Computed values

Compound  Space group  Theory  Drude plasma frequency [eV]  rms electron group velocity at E_F [×10⁵ m/s]  ρλ [×10⁻¹⁶ Ω m²]  Smallest intraband plasma frequency [eV]  Maximum plasma frequency [eV]  ρλ along the most favorable axis [×10⁻¹⁶ Ω m²]
Ca3V2Cu2P4  P-3m1  r2SCAN  2.34  3.49  34.3  0.15  2.86  22.9